First-principles data

At the HSE06 with spin–orbit coupling level, an In0.875Ga0.125As/In0.6875Al0.3125P heterostructure grown on InP(001) shows an electron barrier from the first layer into the second of 0.880 eV, a hole barrier from the first layer into the second of 0.585 eV, a calculated first layer's gap of 0.369 eV and a calculated second layer's gap of 1.835 eV.
According to HSE06 with spin–orbit coupling, an InAs0.4375P0.5625/In0.375Al0.5625Ga0.0625As0.9375P0.0625 heterostructure grown on InP(001) has an electron barrier from the first layer into the second of 0.533 eV, a hole barrier from the first layer into the second of 0.087 eV, a calculated first layer's gap of 0.896 eV and a calculated second layer's gap of 1.516 eV.
According to HSE06 with spin–orbit coupling, an In0.875Al0.125As/GaSb heterostructure grown on GaSb(001) has an electron barrier from the first layer into the second of 0.726 eV, a hole barrier from the first layer into the second of -0.585 eV, a calculated first layer's gap of 0.448 eV and a calculated second layer's gap of 0.589 eV.
According to HSE06 with spin–orbit coupling, an AlN/GaN heterostructure grown on Al0.5Ga0.5N(0001) has an electron barrier from the first layer into the second of -1.377 eV, a calculated first layer's gap of 5.356 eV and a calculated second layer's gap of 3.288 eV. Measurements on the interface of GaN with AlN find a conduction band offset of 2.05 eV (in size, (0001) face).
At the HSE06 with spin–orbit coupling level, ZnTe/MgSe0.8125Te0.1875 on GaSb(001) shows an electron barrier from the first layer into the second of -0.246 eV, a hole barrier from the first layer into the second of 1.248 eV, a calculated first layer's gap of 1.959 eV and a calculated second layer's gap of 2.961 eV.
According to HSE06 with spin–orbit coupling, a Zn0.8125Cd0.1875Te/ZnTe heterostructure grown on ZnTe(001) has an electron barrier from the first layer into the second of 0.152 eV, a hole barrier from the first layer into the second of 0.043 eV, a calculated first layer's gap of 1.794 eV and a calculated second layer's gap of 1.989 eV.
According to HSE06 with spin–orbit coupling, a Hg0.3125Cd0.6875S0.625Te0.375/ZnTe heterostructure grown on GaSb(001) has an electron barrier from the first layer into the second of 1.466 eV, a hole barrier from the first layer into the second of -0.326 eV, a calculated first layer's gap of 0.818 eV and a calculated second layer's gap of 1.959 eV.
According to a dielectric-dependent hybrid with spin–orbit coupling, a Sr0.5Pb0.5TiO3/La0.5Bi0.5ScO3 heterostructure grown on Sr0.5Pb0.5TiO3(001) (remark: this method failed a lab check: barrier for electrons) has an electron barrier from the first layer into the second of 1.070 eV.
At the HSE06 with spin–orbit coupling level, CdSe/Hg0.1875Zn0.8125Se0.125Te0.875 on GaSb(001) shows an electron barrier from the first layer into the second of 0.773 eV, a hole barrier from the first layer into the second of -0.808 eV, a calculated first layer's gap of 1.388 eV and a calculated second layer's gap of 1.353 eV.
According to HSE06 with spin–orbit coupling, a ZnS0.4375Se0.375Te0.1875/Zn0.6875Mg0.3125S0.8125Te0.1875 heterostructure grown on MgS(001) has an electron barrier from the first layer into the second of 0.015 eV, a hole barrier from the first layer into the second of 0.381 eV, a calculated first layer's gap of 2.231 eV and a calculated second layer's gap of 2.628 eV.
According to HSE06 with spin–orbit coupling, Hg0.5Zn0.5S0.5Se0.5/ZnSe on ZnSe(001) has an electron barrier from the first layer into the second of 1.091 eV, a hole barrier from the first layer into the second of 0.080 eV, a calculated first layer's gap of 1.152 eV and a calculated second layer's gap of 2.323 eV.
According to HSE06 with spin–orbit coupling, a Hg0.625Zn0.375Te/CdTe heterostructure grown on CdTe(001) has an electron barrier from the first layer into the second of 0.607 eV, a hole barrier from the first layer into the second of 0.373 eV, a calculated first layer's gap of 0.287 eV and a calculated second layer's gap of 1.266 eV.
At the a dielectric-dependent hybrid with spin–orbit coupling level, Sr0.5Ca0.5Sn0.5Ge0.5O3/LaAlO3 on LaAlO3(001) (remark: this method failed a lab check: barrier for electrons) shows an electron barrier from the first layer into the second of 1.460 eV.
According to HSE06 with spin–orbit coupling, an AlP/Al0.75Ga0.25P heterostructure grown on GaP(001) has an electron barrier from the first layer into the second of 0.151 eV, a hole barrier from the first layer into the second of -0.149 eV, a calculated first layer's gap of 2.204 eV and a calculated second layer's gap of 2.206 eV.
At the HSE06 with spin–orbit coupling level, Al0.4375Ga0.5625As0.5625Sb0.4375/In0.375Al0.125Ga0.5As on InP(001) shows an electron barrier from the first layer into the second of -0.620 eV, a hole barrier from the first layer into the second of 0.172 eV, a calculated first layer's gap of 1.291 eV and a calculated second layer's gap of 0.843 eV.
According to HSE06 with spin–orbit coupling, a GaAs0.8125P0.1875/AlAs0.75P0.25 heterostructure grown on GaAs(001) has an electron barrier from the first layer into the second of -0.125 eV, a hole barrier from the first layer into the second of 0.606 eV, a calculated first layer's gap of 1.459 eV and a calculated second layer's gap of 1.941 eV.
At the HSE06 with spin–orbit coupling level, a Si0.71875Ge0.28125/Si0.875Ge0.125 heterostructure grown on Si0.75Ge0.25(001) shows an electron barrier from the first layer into the second of -0.130 eV, a hole barrier from the first layer into the second of 0.111 eV, a calculated first layer's gap of 1.016 eV and a calculated second layer's gap of 0.997 eV.
According to a dielectric-dependent hybrid with spin–orbit coupling, a Ca0.5Pb0.5SnO3/La0.5Bi0.5InO3 heterostructure grown on La0.5Bi0.5InO3(001) (remark: this method failed a lab check: barrier for electrons) has an electron barrier from the first layer into the second of 0.884 eV.
According to HSE06 with spin–orbit coupling, ZnS0.0625Se0.9375/MgS0.9375Se0.0625 on GaAs(001) has an electron barrier from the first layer into the second of 0.533 eV, a hole barrier from the first layer into the second of 1.475 eV, a calculated first layer's gap of 2.340 eV and a calculated second layer's gap of 4.348 eV.
At the HSE06 with spin–orbit coupling level, an In0.6875Al0.25Ga0.0625P/In0.375Al0.625As0.6875P0.3125 heterostructure grown on InP(001) shows an electron barrier from the first layer into the second of 0.161 eV, a hole barrier from the first layer into the second of -0.140 eV, a calculated first layer's gap of 1.739 eV and a calculated second layer's gap of 1.760 eV.
At the HSE06 with spin–orbit coupling level, In0.25Ga0.75As0.3125P0.6875/In0.25Al0.75P on GaAs(001) shows an electron barrier from the first layer into the second of -0.203 eV, a hole barrier from the first layer into the second of 0.544 eV, a calculated first layer's gap of 1.708 eV and a calculated second layer's gap of 2.049 eV.
According to HSE06 with spin–orbit coupling, an In0.375Al0.375Ga0.25As0.8125P0.1875/InP heterostructure grown on InP(001) has an electron barrier from the first layer into the second of -0.174 eV, a hole barrier from the first layer into the second of 0.270 eV, a calculated first layer's gap of 1.288 eV and a calculated second layer's gap of 1.384 eV.
At the HSE06 with spin–orbit coupling level, a Zn0.9375Mg0.0625S/Hg0.125Zn0.875S heterostructure grown on Hg0.125Zn0.875S(001) shows an electron barrier from the first layer into the second of -0.429 eV, a hole barrier from the first layer into the second of -0.162 eV, a calculated first layer's gap of 3.360 eV and a calculated second layer's gap of 2.769 eV.
According to HSE06 with spin–orbit coupling, Si0.875Sn0.125/Si0.5Ge0.5 on Si0.5Ge0.5(110) has an electron barrier from the first layer into the second of 0.238 eV, a hole barrier from the first layer into the second of -0.018 eV, a calculated first layer's gap of 0.771 eV and a calculated second layer's gap of 0.991 eV.
At the HSE06 with spin–orbit coupling level, an In0.5625Al0.4375As0.3125P0.6875/In0.875Al0.125As heterostructure grown on InP(001) shows an electron barrier from the first layer into the second of -0.725 eV, a hole barrier from the first layer into the second of -0.475 eV, a calculated first layer's gap of 1.800 eV and a calculated second layer's gap of 0.600 eV.
At the HSE06 with spin–orbit coupling level, an InAs/InAs0.8125P0.1875 heterostructure grown on In0.9375Ga0.0625As(110) shows an electron barrier from the first layer into the second of 0.062 eV, a hole barrier from the first layer into the second of 0.084 eV, a calculated first layer's gap of 0.318 eV and a calculated second layer's gap of 0.464 eV.
According to HSE06 with spin–orbit coupling, an Al0.6875Ga0.3125P/Al0.3125Ga0.6875P heterostructure grown on GaP(001) has an electron barrier from the first layer into the second of 0.232 eV, a hole barrier from the first layer into the second of -0.216 eV, a calculated first layer's gap of 2.203 eV and a calculated second layer's gap of 2.218 eV.
At the a dielectric-dependent hybrid with spin–orbit coupling level, a LaAl0.5Lu0.5O3/PbHf0.75Ti0.25O3 heterostructure grown on LaAl0.5Lu0.5O3(001) (remark: this method failed a lab check: barrier for electrons) shows an electron barrier from the first layer into the second of -2.857 eV.
At the HSE06 with spin–orbit coupling level, a Hg0.1875Zn0.8125Se/GaAs0.625P0.375 heterostructure grown on GaAs(110) (remark: this method failed a lab check: barrier for electrons) shows an electron barrier from the first layer into the second of 0.375 eV.
According to HSE06 with spin–orbit coupling, an InAs0.6875P0.3125/InAs heterostructure grown on InAs(001) has an electron barrier from the first layer into the second of -0.138 eV, a hole barrier from the first layer into the second of -0.073 eV, a calculated first layer's gap of 0.511 eV and a calculated second layer's gap of 0.300 eV.
According to HSE06 with spin–orbit coupling, an In0.1875Ga0.8125As/Ge heterostructure grown on Ge(110) (remark: this method failed a lab check: barrier for electrons) has an electron barrier from the first layer into the second of 0.121 eV.
According to HSE06 with spin–orbit coupling, a GaAs0.125Sb0.875/In0.875Ga0.125As0.5625Sb0.4375 heterostructure grown on GaSb(001) has an electron barrier from the first layer into the second of -0.482 eV, a hole barrier from the first layer into the second of 0.142 eV, a calculated first layer's gap of 0.438 eV and a calculated second layer's gap of 0.098 eV.